First-principles data

PET-OMAD-S (machine-learned potential) predicts that orthorhombic ordered In0.8Al0.2P0.8As0.2 in Imm2 has an elastic Debye temperature θD of 294.9 K.
HSE predicts that tetragonal AgRh2Zr in P4/mmm has an elastic Debye temperature θD of 378.7 K.